When orthorhombic In3AgSr (Cmcm) is calculated with DFT-r2SCAN, the ε_1 at 633 nm is -4.9 and the imaginary part of the dielectric function at 633 nm is 17.
When orthorhombic GaAu3Cu4 (Immm) is calculated with DFT-r2SCAN, the ε_1 at 633 nm is -12 and the imaginary part of the dielectric function at 633 nm is 8.6.